Computed values

Q: What does TPSS give for Ti2InGe (space group P4/mmm)?
A: The formation energy is -0.38 eV per atom.

Q: What does HSE06 give for KZnP (space group P-6m2) (at the lattice parameters of RbZnP)?
A: The calculated band gap is 1.15 eV.